First-principles data

Task: estimate the r2SCAN+U result for NaFe(SO4)2 (C2/m).
Answer: enthalpy of formation -1.75 eV atom⁻¹

Q: What does r2SCAN+rVV10 give for Na6PdI8 (Fm-3m, #225)?
A: The enthalpy of formation is -1.18 eV atom⁻¹.